W4Se5Te3 [#156], +2% [1-100] uniaxial strain
functional: r²SCAN+rVV10
average strain perpendicular to the loading direction: -0.360 %

KTiF5 [Immm]
functional: HSEsol
calculated band-gap energy: 6.30 eV